| Compound | Symmetry | Theory | Volume-normalized absorption cross section of a small nanosphere in water (400–700 nm) [μm²/μm³] | Volume-normalized absorption cross section of a small nanosphere in water (700–1350 nm) [μm²/μm³] |
|---|---|---|---|---|
| La3Ni4Zn2 | C2/m | r2SCAN meta-GGA | 15 | 5.1 |
| intermetallic Fe₅Al₃ | #229 | r2SCAN meta-GGA | 19 | 6.8 |
| Zr2VPtN | P4/mmm | r2SCAN meta-GGA | 13 | 5.0 |
| MnNi2Pt | P4/mmm | r2SCAN meta-GGA | 11 | 5.4 |
| titanium manganese phosphide (Ti₆MnP₂) | #189 | r2SCAN meta-GGA | 14 | 3.8 |
| intermetallic ScAg₆Al₆ | #71 | r2SCAN meta-GGA | 12 | 3.9 |
| intermetallic Ti₄Mn₃Au | #123 | r2SCAN meta-GGA | 11 | 4.5 |
| intermetallic Sc₃TiAl₄ | #123 | r2SCAN meta-GGA | 14 | 3.5 |